r²SCAN+rVV10 predicts that CuZn2InSe4 (103) (space group I-4) has a surface energy σ of 0.65 J m-2.

r²SCAN gives La3Cu2 (11-20) (space group R-3) a surface energy σ of 0.86 J m-2.